Calculated properties

ωB97X-D3(BJ) run on gaseous BH2(NH3)⁺, singlet, cation of: amminedihydridoboron finished: Hirshfeld partial charge on boron = 0.37 e, partial charge (Hirshfeld) per terminal H on the central B = 0.00 e, stockholder (Hirshfeld) charge on the ammine group = 0.64 e
RPBE//rev-vdW-DF2 run on adsorption layer of (CH3)3CN on the (10-11) facet of hexagonal MoSi2 with silicon termination, lateral cell area: 1.07 nm² (remark: not checked against measurements; the surface itself rearranges; a forced packing, past saturation) finished: mean formation energy per adsorbate at 4.7 per nm², referenced to CH4(g), NH3(g) and H2(g) = 5.08 eV